Crystal & Symmetry & Case & Functional & Remark & Result \\
\hline
HF adsorbed on bare GaN(10-10) & - & coverage 1.01 per nm², reacted: split into F (on Ga) and H (on N), 1 F-H bond opened & r2SCAN+rVV10 & not checked against measurements & reactive adsorption energy from the gas (negative if exothermic) -2.81 eV \\
α-cristobalite SiO$_{2}$(101) surface with 4.9 single silanol groups per nm² & - & O atom (in C7H9O2Si; bonded to H and Si; accepting an H bond from O, donating an H bond to O) of the adsorbed product of the step O-SiPh(OMe)2* + H2O → O-SiPh(OH)(OMe)* + MeOH (earlier: SiPh(OMe)3 binds at O-H and loses OMe as MeOH), adsorbed at an areal density of 0.61/nm² & r2SCAN ΔSCF on r2SCAN+rVV10 geometries & its lab check passed, but had no case like this; the product may have lower forms & core-level O 1s binding energy (from the vacuum level of the adsorbate-free surface, calibrated to one measured line) 538.37 eV; core-level O 1s binding-energy shift (relative to the substrate's own line) 0.40 eV; initial-state part of the O 1s shift (relative to the substrate's own line) 0.09 eV; final-state (screening) part of the O 1s shift (relative to the substrate's own line) 0.31 eV \\
β-Si$_{3}$N$_{4}$ & P6$_{3}$/m & P at the N position (P$_{\mathrm{N}}$), at the 6h position with 3 Si nearest neighbours, average bond length 1.74 Å & r²SCAN & - & distance from the P atom to its nearest neighbour, Si (charge -2) 2.11 Å; displacement of the P atom from the lattice site (charge -2) 0.76 Å \\
HfZrO$_{4}$ & P2$_{1}$ & B at the O position (B$_{\mathrm{O}}$), ordered alloy, Wyckoff position 2a, neighbors: 2 Zr + 1 Hf + 1 O, mean distance 2.21 Å & r2SCAN with HSE06 band edges & a further charge may be stable & highest stable charge 3 e; lowest stable charge -3 e \\